formula & space group & case & theory & remark & result \\
\hline
monoclinic Al4 Ca1 Co2 La1 & P2_1/m, no. 11 & (001)-oriented surface & RPBE & on (001), next to Al, Ca, Co and La & barrier to splitting gaseous N2 in RPBE 0.29 eV; barrier to splitting adsorbed N2 in RPBE 0.98 eV; transition-state energy for splitting N2 in RPBE 0.29 eV; energy of N2's fragments side by side in RPBE -0.79 eV \\
cubic La3 Na1 Tl4 & Im-3m, no. 229 & (110)-oriented surface & RPBE & on the LaTl side of (110), next to La and Tl & barrier to splitting gaseous N2 in RPBE 0.07 eV \\
cubic Ru1 Te1 Zr1 & F-43m, no. 216 & (110)-oriented surface & RPBE & on (110), nearest to Zr & barrier to splitting gaseous N2 in RPBE 2.16 eV; barrier to splitting adsorbed N2 in RPBE 2.86 eV; transition-state energy for splitting N2 in RPBE 2.16 eV \\
cubic Ge6 Tc7 U4 & Im-3m, no. 229 & (211)-oriented surface & RPBE & on (211), nearest to Tc & barrier to splitting gaseous N2 in RPBE 0.16 eV \\
orthorhombic Bi1 La2 Pb1 & Cmcm, no. 63 & (010)-oriented surface & RPBE & on the La side of (010), next to La and Pb & barrier to splitting gaseous N2 in RPBE 1.07 eV; barrier to splitting adsorbed N2 in RPBE 1.58 eV; transition-state energy for splitting N2 in RPBE 1.07 eV; energy of N2's fragments side by side in RPBE -0.80 eV \\
orthorhombic Fe9 Mn3 Si4 & Amm2, no. 38 & (142)-oriented surface & RPBE & on the Fe side of (142), next to Fe and Mn & barrier to splitting gaseous N2 in RPBE 0.25 eV; barrier to splitting adsorbed N2 in RPBE 0.70 eV; transition-state energy for splitting N2 in RPBE 0.25 eV; energy of N2's fragments side by side in RPBE -1.29 eV \\
WCoP & Pnma & (210) surface & RPBE & on (210), next to Co and W & barrier to splitting gaseous N2 in RPBE 1.45 eV; barrier to splitting adsorbed N2 in RPBE 2.00 eV; transition-state energy for splitting N2 in RPBE 1.45 eV; energy of N2's fragments side by side in RPBE 0.81 eV \\
rhombohedral S1 Sc1 Se1 Y1 & R3m, no. 160 & (01-12)-oriented surface & RPBE & on the Y side of (01−12), next to Sc and Y & barrier to splitting gaseous N2 in RPBE 0.24 eV; barrier to splitting adsorbed N2 in RPBE 1.61 eV; transition-state energy for splitting N2 in RPBE 0.24 eV; energy of N2's fragments side by side in RPBE -3.99 eV \\